Computed values

r²SCAN gives Cd3HgSeTe3 [R3m] a V/N of 33.7 Å3/atom.
In experiments on unstrained O3SrTi (Pm-3m), the density is 5.1 g/cm³. r²SCAN gives O3SrTi [P21/m] (ε_[001] = -3%, uniaxial) a cell length a of 5.840 angstrom, a unit cell dimension b of 3.907 angstrom, a c lattice constant of 7.602 angstrom, a crystal density of 3.795 g/cc, an average nearest-neighbour interatomic distance of 1.941 angstrom and a minimum first-shell distance around Ti of 1.759 angstrom.
PBEsol gives Cd2S3SeSn2 [Cm] a K0 of 38 GPa.
GFN1-xTB (tight binding) gives BeCl4Cu2 [I-42m] (at a pressure of 8 GPa) (remark: doubtful: it relaxed to a cell whose proportions differ from the given one's by over 8%) a lowest zone-centre optic mode frequency (negative when imaginary) of 32.28 cm-1.
PET-OMAD-S (machine-learned potential) predicts that hexagonal delafossite CuO2Sc has a lattice thermal conductivity at 300 K, averaged over x, y and z of 10.12 W m⁻¹ K⁻¹, a basal-plane (⊥ c) lattice thermal conductivity at T = 300 K of 10.88 W m⁻¹ K⁻¹, a κL along the c axis at 300 K of 8.621 W m⁻¹ K⁻¹ and an average lattice thermal conductivity of the isotopically pure crystal at 300 K of 10.18 W m⁻¹ K⁻¹.
r2SCAN+D4 gives Al3BN4 [P-43m] (+0.5% (110) biaxial strain) a strain energy Es of 0.780 meV/atom and an avg. in-plane stress (+ = tension) of 2.722 GPa.
RPA@r2SCAN gives Al3GaN4 [Pm-3m] a ΔH_mix relative to AlN (Fm-3m) and GaN (Fm-3m) of 30.16 meV/atom.
As measured, Mg2GeO4 (spinel, Fd-3m) has an optical gap of 5.1 eV (film, spectroscopic ellipsometry). HSE06 predicts that Mg2GeO4 [Fd-3m] (-1% biaxial strain in the (001) plane) has a theoretical bandgap energy of 5.33 eV.
In the lab, CdS (P63mc) shows a density of 4.82 g/cm³ (300 K). r²SCAN predicts that CdS [R3m] has a cell length a of 4.161 angstrom, a c lattice constant of 30.48 angstrom, a crystal density of 4.724 g/cc and an average nearest-neighbour interatomic distance of 2.544 angstrom.
LDA predicts that AgCuMg4 [I422] has a V/N of 17.9 Å3/atom.
PBEsol gives GaNZr2 [R-3m] a ρ(300 K) of 28.9 micro-ohm cm.
r²SCAN gives Se4Si3 [Pbam] (remark: doubtful: it relaxed to a cell whose proportions differ from the given one's by over 8%) a lowest zone-centre optic mode frequency (negative when imaginary) of 24.28 cm-1.